- cubic ordered Ga0.75Al0.25P in P-43m, Sb-on-Ga substitution (Sb_Ga), alloy with an ordered atomic arrangement: hybrid DFT (HSE06) dNN(Sb–P) at q = +2 2.48 Å, off-centre displacement of the Sb atom at charge +2 0.01 Å, dNN(Sb–P) at q = 0 2.58 Å, off-centre displacement of the Sb atom at charge 0 0.18 Å